Computed values

With r²SCAN+D4, we obtain for trigonal Cd₄O₃(OH)₂ [P3̄m1] a calculated Eg of 0.68 eV.
With r2SCAN, we obtain for tetragonal Sr₂ZnAl₇ [P4̄m2] a net spin moment of 0.00 μ_B/atom.
Calculations on monoclinic CaGe₄O₉ [C2] with a model fitted to full electron-phonon transport (PBEsol, on bands fitted to HSE06's) yield a maximum n-type power factor (direction-averaged, from a model fitted to full matrix elements) of 2.1 μW/(cm K²).
Calculations on monoclinic HfSnO₄ [P2/c] with PBE0 yield an E_form of -2.65 eV/atom.
Calculations on orthorhombic TaRu₂ [Pnma] with Eliashberg theory (on r²SCAN's linear response, with PBEsol's spin-orbit correction) yield a r2SCAN electronic specific heat coefficient γ, including any spin-orbit correction of 6.46 mJ/(mol K²), an anisotropic Eliashberg Tc with the r2SCAN functional (incl. SOC correction, if any) of 0.7 K, an electron-phonon coupling constant λ of 0.44, an isotropic Migdal–Eliashberg critical temperature of 0.6 K, a clean-limit λL (r2SCAN, SOC-corrected where applicable) of 68 nm and a coherence length ξ of the defect-free superconductor from r2SCAN, with any correction for spin-orbit interaction of 516 nm.
Calculations on tetragonal ScHfN₂ [I4₁/amd] with r2SCAN yield an E_form of -2.12 eV/atom.
With r²SCANh, we obtain for orthorhombic K₄NaTa₅O₁₅ [Pmm2] a calculated Eg of 3.50 eV.
Calculations on ErSeI [Pmmn] with r²SCAN+rVV10 (remark: 4f moments left out) yield a net spin moment of 0.00 μ_B/atom.
Calculations on orthorhombic (CH₃NH₃)₂ZnCl₄ [Cmce] with HSE06+D3 yield an E_form of -0.61 eV/atom.
Calculations on AgCuAl2S4 [I-4] (temperature: 300) with r2SCAN yield a c-axis lattice thermal conductivity at 300 K from the Boltzmann transport equation with r2SCAN of 1.80 W/mK.
Calculations on chalcopyrite CdSiSb₂ with HSE06 with spin-orbit coupling where it matters, at 300 K yield a HSE06 electron DOS mass of 0.06 mₑ.
Calculations on Na4CdO3 [Cc] with HSE06 yield a calculated Eg of 2.36 eV.